DFT results

Within r²SCAN+rVV10, the reaction Ti-O + NH3 → Ti-NH2 + H-O of one molecule with one Ti-O bond in amorphous TiSi2O6 network (at one 1.93 Å bond picked as typical, with the attacked Ti bonded to 5 O, and the leaving O to 3 Ti at angles of 92° and 128° to the bond, with the molecule beside it, before it reacts) (remark: a learned potential made the glass; other bonds change too) is found to have a net Bader charge of the titanium atom under attack of 2.27 e, a leaving O Bader charge of -1.18 e, a QTAIM charge of the molecule's N atom of -1.27 e and an AIM charge on the hydrogen atom being transferred of 0.46 e.
The reaction Ti-O + CH3OH → Ti-OCH3 + H-O of one molecule with one Ti-O bond in amorphous TiO2 network (at one 1.95 Å bond picked as typical, with the attacked Ti bonded to 6 O, and the leaving O to 3 Ti at angles of 107° and 135° to the bond, in the product) was studied in r²SCAN+rVV10 (remark: a learned potential made the glass; other bonds change too; the attacked bond doesn't fully break), where its net Bader charge of the titanium atom under attack equals 2.32 e, its leaving O Bader charge equals -1.29 e, its QTAIM charge of the molecule's O atom equals -1.19 e and its AIM charge on the hydrogen atom being transferred equals 0.67 e.